Computed values

| Crystal | System | Method | Remark | Result |
|---|---|---|---|---|
| M-phase (P21/c) Hf0.5Zr0.5O2 (111) film with 6 layers of metal ions and vacuum on both sides | Hf and Zr in alternate planes, bare | r2SCAN+rVV10 | not checked against measurements; the k-mesh can miss a band edge | electron affinity (from the bulk band edge, mean of both faces) 3.03 eV |
| 2H-MoS2 | defect pair of an interstitial hydrogen atom and a fluorine atom occupying a sulfur lattice site, 2H polytype, at the measured lattice, charge 0, atom: S with 3 Mo at 2.39 to 2.41 Å, 3.7 Å from the defect | DFT (r2SCAN) | - | Bader charge of S (ground state) -0.64 e; change in the Bader charge of S (from the perfect crystal) -0.01 e |
| amorphous Ga2O3 | Ga atom (bonded to 6 O at 1.88 to 2.04 Å), defect-free, quenched sample 4 | LAK on r2SCAN geometries | such values missed their lab check; a learned potential made the glass | quadrupole coupling C_Q of ⁷¹Ga -13.2 MHz |
| ZnO (P63mc) with F on 6.25% of the O sites (2.6×10²¹ cm⁻³) | periodic array of neutral dopants, at the undoped r2SCAN lattice, no spin-orbit coupling | HSE06 on r2SCAN geometries | not checked against measurements | Fermi level above the conduction band edge (undoped host with as many electrons in rigid bands) 1.760 eV; density of states at the Fermi level (undoped host with as many electrons in rigid bands) 3.1e+21 per eV per cm³ |